First-principles data

CsGdZnTe3 (space group Cmcm) / optB88-vdW / formation energy -1.17 eV per atom
corundum-type Ti2O3 / vdW-DF3-opt2 / formation energy -3.13 eV per atom [expt.: formation enthalpy = -1518 kJ/mol (298 K)]
TiBr2 (space group P-3m1) / r2SCAN+U+rVV10 / formation energy -1.47 eV per atom [expt.: formation enthalpy = -398 kJ/mol, or -1.37 eV/atom (CdI2 type)]
C15 CsBi2 / DFT-PBE / formation energy -0.29 eV per atom
LiOH (space group P4/nmm) / rVV10 / formation energy -1.66 eV per atom [expt.: formation enthalpy = -111 kcal/mol]
Na3VB6O13 (space group P212121) / r2SCAN0 / formation energy -2.60 eV per atom
K2Ce(PO4)2 (space group I41/amd) / r2SCAN+D4 / formation energy -2.81 eV per atom
NiPS3 (space group C2/m) / DFT-HSE06 / formation energy -0.55 eV per atom
CuSO4·5H2O (space group P-1) / vdW-DF3-opt2 / formation energy -1.10 eV per atom [expt.: formation enthalpy = -2278.2 kJ/mol for CuSO4(H2O)5 (triclinic, 298 K)]
C15 LuAl2 / vdW-DF-cx / formation energy -0.50 eV per atom
Er3Al5O12 garnet / HSEsol / formation energy -3.54 eV per atom
Pr2Te4O11 (space group C2/c) / DFT-r2SCAN / formation energy -1.95 eV per atom